Calculated properties

r2SCAN+rVV10 gives the LiSi2N3 (110) surface (No. 36) a surface energy of 2.0 J/m².

r²SCAN gives the (011) surface of Cu2TcI6 (P21/c) a surface energy of 0.0 J/m².

r2SCAN+rVV10 predicts that the MnCr2O8 (0001) surface (No. 147) has a surface energy of 0.2 J/m².

r²SCAN predicts that the Fe6Zn (11-23) surface (No. 166) has a surface energy of 2.4 J/m².

r²SCAN predicts that the (110) surface of zinc-blende InSb (F-43m) has a surface energy of 0.5 J/m².

r²SCAN predicts that the (111) surface of ZrMnPt6 (P4/mmm) has a surface energy of 2.1 J/m².

r²SCAN predicts that the A15 Mo3Ir (210) surface has a surface energy of 3.0 J/m².

r2SCAN+rVV10 gives the SrMg5P4 (10-13) surface (No. 164) a surface energy of 0.9 J/m².